Benchmark for IrAl3 (P63/mmc)

Lattice constant c: calculated: GGA-PBE 7.793 Å; GGA-PBEsol 7.736 Å; r²SCAN 7.745 Å | lab: 7.756 Å (Na3As type)